First-principles data

| formula | system | functional | remark | typical distance from each O atom to its closest O neighbor [Å] | typical O→Si NN distance [Å] | typical O→Ru NN distance [Å] | typical distance from each Si atom to its closest Si neighbor [Å] | typical Si→Ru NN distance [Å] | typical distance from each Ru atom to its closest Ru neighbor [Å] |
|---|---|---|---|---|---|---|---|---|---|
| amorphous Ru54Si36O10 | melt-quenched | DFT (PBEsol) | its elements have begun to separate, so it may depend on the cell's size; a learned potential made the glass | 2.51 | 1.67 | 2.77 | 2.74 | 2.35 | 2.60 |